With r²SCAN + T-matrix and Boltzmann transport, we obtain for a substitutional indium impurity at the carbon site (InC) in 4H-silicon carbide (4H polytype, hexagonal (h) C site, charge +1, 2 unpaired electrons, no free-carrier scattering, 1e20 defects/cm³, averaged over directions) (remark: this method missed its lab check on dopants that give free carriers; the defect's scattering is probably a little low; leaves out scattering by the defect's spin or reorientation) a lattice thermal conductivity at 300 K with defect scattering from force-constant changes only of 177 W/m-K.